Computed values

At the PBEsol+DMFT level, tetragonal NbGe₂ (I4/mmm, no. 139) shows a largest lasting moment of a d shell in the paramagnet of 0.063 μB, a largest instantaneous moment of a d shell of 1.732 μB and a mass enhancement of the quasiparticles of 1.076.